{"formula": "As substituting for Si at the Σ9 (221)[1-10] symmetric tilt grain boundary in fluorite CoSi2", "case": "one solute atom per 1.27 nm²", "xc": "GGA-PBEsol", "remark": "not checked against measurements", "Rice-Wang strengthening energy per solute atom (positive = strengthening, negative = embrittling), solute in its most stable site on either fracture surface [eV]": -1.06}
{"formula": "Al substituting for Si at the coincidence interface of C54 TiSi2(001) with Si-terminated 3C-SiC(111)", "case": "one solute atom per 0.59 nm², matched at 3:7 surface cells, rotated by 10.7°, SiC strained by 1.6% and 1%, with a the shortest axis and c the longest", "xc": "GGA-PBEsol", "remark": "the same calculation in r2SCAN missed its lab check; an idealized interface, with no sites tried inside the SiC", "Rice-Wang ΔW_sep per solute, solute retained on the cleaved TiSi₂ surface (< 0 embrittling) [eV]": 0.27}
{"formula": "RuAl(110)/3C-SiC(111) CSL heterointerface (Si-terminated SiC) with interstitial O", "case": "one solute atom per 1.64 nm², matched at 13:20 surface cells, rotated by 16.1°, SiC strained by 0.8% and -1.3%", "xc": "GGA-PBEsol", "remark": "the same calculation in r2SCAN missed its lab check; an idealized interface, with no sites tried inside the SiC", "Rice-Wang ΔW_sep per solute, solute retained on the cleaved RuAl surface (< 0 embrittling) [eV]": -0.01}
{"formula": "Zn at the symmetric [11̄00] tilt grain boundary with (112̄4) boundary plane in hcp Ru", "case": "one solute atom per 0.65 nm²", "xc": "r²SCAN", "remark": "only its sign was checked against measurements; the host has moments that may be an artifact", "Rice-Wang strengthening energy per solute atom (positive = strengthening, negative = embrittling), solute in its most stable site on either fracture surface [eV]": -1.15, "change in the Griffith work of interfacial separation due to the solute (most stable site on either fracture surface) [J/m2]": -0.29}
{"formula": "Zr substituting for Al at the Σ9 (221)[1-10] symmetric tilt grain boundary in CsCl-type NiAl", "case": "one solute atom per 0.74 nm²", "xc": "GGA-PBEsol", "remark": "not checked against measurements; the cut leaves faces that lie above the crystal's plain ones", "Rice-Wang strengthening energy per solute atom (positive = strengthening, negative = embrittling), solute in its most stable site on either fracture surface [eV]": -0.01}
{"formula": "boron at the Σ5 (210)[001] symmetric tilt grain boundary in fcc iridium", "case": "one solute atom per 0.83 nm²", "xc": "RPBE", "remark": "only its sign in r2SCAN was checked against measurements; the fracture surfaces are metastable", "Rice-Wang strengthening energy per solute atom (positive = strengthening, negative = embrittling), solute in its most stable site on either fracture surface [eV]": -0.09}
{"formula": "Ta-doped Σ11 (332)[11̄0] symmetric tilt grain boundary in bcc Mo", "case": "one solute atom per 0.93 nm²", "xc": "r²SCAN", "remark": "only its sign was checked against measurements", "Rice-Wang strengthening energy per solute atom (positive = strengthening, negative = embrittling), solute in its most stable site on either fracture surface [eV]": 0.11, "change in the Griffith work of interfacial separation due to the solute (most stable site on either fracture surface) [J/m2]": 0.02}
{"formula": "Ag_Mo substitutional defect at the (112) symmetric [11̄0]-tilt grain boundary in C11b MoSi₂", "case": "one solute atom per 0.82 nm²", "xc": "r²SCAN", "remark": "not checked against measurements", "Rice-Wang strengthening energy per solute atom (positive = strengthening, negative = embrittling), solute in its most stable site on either fracture surface [eV]": -2.37, "change in the Griffith work of interfacial separation due to the solute (most stable site on either fracture surface) [J/m2]": -0.46, "E_seg^FS (substitutional in bulk MoSi₂ → lowest-energy site on either fracture surface, negative = bound) [eV]": -3.27}
{"formula": "S substituting for Si at the metastable form of the coincidence interface of C54 TiSi2(001) with N-terminated wurtzite AlN(000-1)", "case": "one solute atom per 0.79 nm², matched at 4:9 surface cells, rotated by 0.1°, AlN strained by 2.5% and 1.9%, with a the shortest axis and c the longest", "xc": "GGA-PBEsol", "remark": "the same calculation in r2SCAN missed its lab check; an idealized interface, with no sites tried inside the AlN; the clean interface may be only metastable; the conductor would break within itself first", "Rice-Wang ΔW_sep per solute, solute retained on the cleaved TiSi₂ surface (< 0 embrittling) [eV]": -1.57}
{"formula": "Ru substitution for Al at the (101)[010] symmetric tilt GB in CuAl₂ (θ phase)", "case": "one solute atom per 0.92 nm²", "xc": "RPBE", "remark": "not checked against measurements; a lower structure of the clean boundary exists", "Rice-Wang strengthening energy per solute atom (positive = strengthening, negative = embrittling), solute in its most stable site on either fracture surface [eV]": 0.52}
{"formula": "Si on the Sc site at the coincidence interface between Al₃Sc(111) and N-terminated TiN(111)", "case": "one solute atom per 0.87 nm², matched at 1:4 surface cells, rotated by 0°, TiN strained by -3.4% and -3.4%", "xc": "RPBE", "remark": "the same calculation in r2SCAN missed its lab check; an idealized interface, with no sites tried inside the TiN; the conductor would break within itself first", "Rice-Wang ΔW_sep per solute, solute retained on the cleaved Al₃Sc surface (< 0 embrittling) [eV]": -0.06}
{"formula": "Sb substituting for Si at the coincidence interface of tetragonal MoSi2(110) with Ti-terminated TiN(111)", "case": "one solute atom per 0.71 nm², matched at 4:9 surface cells, rotated by 0.1°, TiN strained by 0.9% and 0.6%", "xc": "RPBE", "remark": "the same calculation in r2SCAN missed its lab check; an idealized interface, with no sites tried inside the TiN; the conductor would break within itself first", "Rice-Wang ΔW_sep per solute, solute retained on the cleaved TiN surface (< 0 embrittling) [eV]": -2.56}